First-principles data

Compound & Symmetry & Functional & Result \\
\hline
WMo3C4 & Pmm2 & r2SCAN & electron-phonon coupling constant λ 0.177; electron MFP at 300 K 22.19 nm \\
SrLaGe4 & I-4m2 & HISS & mean density of states in a window of roughly ±0.2 eV centred on E$_F$ 0.281 states/eV per atom \\